DFT results

| Crystal | System | Method | Remark | Result |
|---|---|---|---|---|
| gaseous OsCl4 | name: osmium tetrachloride | PBE0-D3(BJ)//ωB97X-D3(BJ) | not checked against measurements | anion vertical detachment energy 4.16 eV |
| 2×1-reconstructed Si(100) slab with both atoms of every dimer singly H-terminated | N atom (in C9H17HfN2; bonded to 2 C and Hf; one of 2 alike) of the adsorbed product of the step Si-H* + HfCp(NMe2)3 → Si-Hf(C5H5)(NMe2)2* + HNMe2, 0.85 nm⁻² coverage | r2SCAN on r2SCAN+rVV10 geometries | the product may have lower forms | Bader charge of N (ground state) -1.30 e; Bader charge of N (with the core hole, counting its charge) -1.21 e; adsorbate's gain of Bader electrons with the core hole (which overstates the charge transfer) 0.20; range of the initial-state N 1s shifts over the like atoms (highest less lowest) 0.17 eV |